First-principles data

C$_{48}$H$_{26}$N$_{20}$ [P$\bar{1}$, No. 2], at 3 GPa
functional: HISS
remark: doubtful: the gap is so narrow that the bands may be crossed or inverted
calculated smallest direct gap: 0.228 eV